Calculated properties

Within DFT-PBEsol, TaNbW2As8 (Cm) is found to have a DOS within ~0.4 eV of EF of 0.336 states/eV per atom. A two-dimensional crystal of SnSTe (P3m1) (4-layer slab) was studied in PBEsol+D3, where its calculated bandgap energy equals 0.00 eV. Within AM05, ordered TiTa0.5Nb0.5B4 (Pmmm) is found to have a DOS within ~0.4 eV of EF of 0.237 states/eV per atom. Within PBE0@PBE, the (110) face of ZnO (F-43m) (8.2 Å slab) is found to have a calculated minimum direct band gap of 3.558 eV. In experiments on bulk ZnO (zinc blende, F-43m), the band gap is 3.27 eV. A two-dimensional crystal of ordered In0.5Ga0.5Se0.5Te0.5 (Cm) (2-layer slab) was studied in DFT (LDA), where its calculated bandgap energy equals 0.71 eV. Within GFN1-xTB (tight binding), Sn3Ge2Si (P3m1) is found to have a VRH shear modulus G of 23.46 GPa, a Hill-averaged Young's modulus of 63.08 GPa, a c11 of 101.5 GPa, a c12 of 54.78 GPa, a c13 of 46.68 GPa and a c33 of 108.8 GPa. Within r2SCAN+rVV10, the (11-20) face of ordered Hf0.5Zr0.5 (P-6m2) (16.1 Å slab) is found to have a work function Φ of 3.17 eV. Within DFT-PBEsol, neutral antisite selenium on the arsenic sublattice in a sheet of As2Se3 (supercell of 30 atoms) is found to have a total spin magnetic moment of the cell of 1 μ_B and a max. atomic spin moment ms of 0.224 μ_B.